According to r²SCAN + T-matrix and Boltzmann transport, the point defect Pt_{Si} in beta-Si3N4 (charge -4, Pt relaxed off the site, no free-carrier scattering, averaged over directions) (remark: this method missed its lab check on dopants that give free carriers; the defect's scattering is probably a little low; this method makes the pure crystal's conductivity far too high) has a phonon thermal conductivity at 300 K and a defect density of 1 × 10¹⁷ cm⁻³ of 203 W/(m K), a lattice thermal conductivity (LTC) with 1 × 10^18 defects/cm^3 at T = 300 K of 187 W/(m K), a lattice heat conductivity for 1 × 10¹⁹ defects per cubic centimeter at 300 K of 124 W/(m K) and a kph (300 K, defect conc. 1e20 cm⁻³) of 43.3 W/(m K).

According to HSE06 (partly with r²SCAN force constants) + T-matrix and Boltzmann transport, the point defect Fe_{Ga} in wurtzite GaN (P6_3mc, No. 186) (neutral, 5 unpaired electrons, 1e20 defects/cm³) (remark: the same calculation in r2SCAN missed its lab check; leaves out scattering by the defect's spin or reorientation) has an in-plane (⊥ c) lattice thermal conductivity at 300 K of 221 W/(m K) and a κL ∥ c at 300 K of 215 W/(m K).

At the r²SCAN + T-matrix and Boltzmann transport level, V on C's site in C (Fd-3m) (charge +1, V relaxed off the site, no free-carrier scattering, 1e20 defects/cm³) (remark: this method missed its lab check on dopants that give free carriers) shows a κ_lat at 300 K with boundary scattering (L = 20 nm) of 58.9 W/(m K), a κ_lat at 300 K with boundary scattering (L = 100 nm) of 145 W/(m K) and a κ_lat at 300 K with boundary scattering (L = 1000 nm) of 269 W/(m K).

At the r²SCAN + T-matrix and Boltzmann transport level, the point defect C_{Al} in zinc-blende AlAs (charge -1, no free-carrier scattering, 1e20 defects/cm³) (remark: this method missed its lab check on dopants that give free carriers; the defect's scattering is probably a little low) shows a κ_lat at 300 K with boundary scattering (L = 20 nm) of 7.47 W/(m K), a κ_lat at 300 K with boundary scattering (L = 100 nm) of 16.2 W/(m K) and a κ_lat at 300 K with boundary scattering (L = 1000 nm) of 28.2 W/(m K).

At the HSE06 (partly with r²SCAN force constants) + T-matrix and Boltzmann transport level, H on O's site in α-Al2O3 (R-3c) (charge -1, H relaxed off the site, like an interstitial beside a vacancy, no free-carrier scattering, 1e20 defects/cm³) (remark: the same calculation in r2SCAN missed its lab check on dopants that give free carriers; the defect's scattering is probably a little low) shows an in-plane (⊥ c) lattice thermal conductivity at 300 K of 28.3 W/(m K) and a κL ∥ c at 300 K of 28.8 W/(m K).

At the PBEsol (partly with r²SCAN force constants) + T-matrix and Boltzmann transport level, the point defect Cu_{C} in 4H-SiC (4H polytype, quasi-cubic (k) C site, neutral, 3 unpaired electrons, 1e20 defects/cm³, averaged over directions) (remark: the same calculation in r2SCAN missed its lab check; leaves out scattering by the defect's spin or reorientation; from a small supercell, whose images affect the defect strongly) shows a lattice thermal conductivity at 300 K with defect scattering from the mass difference only of 209 W/(m K) and a κ_lat at 300 K with the defect modeled as a pure force-constant perturbation of 207 W/(m K).

According to r²SCAN + T-matrix and Boltzmann transport, Al on B's site in BN (F-43m) (neutral) (remark: this method missed its lab check) has a phonon thermal conductivity at 300 K and a defect density of 1 × 10¹⁷ cm⁻³ of 813 W/(m K), a lattice thermal conductivity (LTC) with 1 × 10^18 defects/cm^3 at T = 300 K of 797 W/(m K), a lattice heat conductivity for 1 × 10¹⁹ defects per cubic centimeter at 300 K of 698 W/(m K), a kph (300 K, defect conc. 1e20 cm⁻³) of 442 W/(m K) and a phononic thermal conductivity at 300 K with 1 × 10²¹ defects per cubic centimetre of 197 W/(m K).

According to r²SCAN + T-matrix and Boltzmann transport, the point defect Fe_{i} in beta-Ga2O3 (C2/m, No. 12) (charge +1, 3 unpaired electrons, no free-carrier scattering, averaged over directions) (remark: this method missed its lab check on dopants that give free carriers; the defect's scattering is probably a little low; leaves out scattering by the defect's spin or reorientation; rough, as an atom is too loosely held to be harmonic) has a phonon thermal conductivity at 300 K and a defect density of 1 × 10¹⁷ cm⁻³ of 18.7 W/(m K), a lattice thermal conductivity (LTC) with 1 × 10^18 defects/cm^3 at T = 300 K of 18.6 W/(m K), a lattice heat conductivity for 1 × 10¹⁹ defects per cubic centimeter at 300 K of 17.8 W/(m K), a kph (300 K, defect conc. 1e20 cm⁻³) of 14.1 W/(m K) and a phononic thermal conductivity at 300 K with 1 × 10²¹ defects per cubic centimetre of 6.73 W/(m K).